First-principles data

According to PBEsol on HSE06 geometries, a nearest-neighbor Si$_{\mathrm{Al}}$–N$_{\mathrm{i}}$ pair in wurtzite AlN in P6$_{3}$mc (charge -1, spin 1/2, about C1 symmetry) (remark: this charge is never the stable one) has a total spin population on the Al atoms of 0.32 electrons, a total spin population on the N atoms of 0.40 electrons and a total spin population on the Si atoms of 0.28 electrons. According to DD-PBE0 on HSE06 geometries, the point defect Sc$_{\mathrm{Al}}$ in α-Al$_{2}$O$_{3}$ in R-3c (charge -1, spin 1/2, about C1 symmetry) has a total spin population on the Al atoms of 0.04 electrons, a total spin population on the O atoms of 0.21 electrons and a total spin population on the Sc atoms of 0.74 electrons.